DFT results

- HfRu3Ga2 intermetallic (P-3m1), (0001) surface, terminated by a half-occupied layer of Ru over Ga: r²SCAN work function 4.8 eV
- rock-salt scandium monosulfide, (110) surface, terminated by a half-occupied layer of ScS over ScS: r²SCAN work function 2.6 eV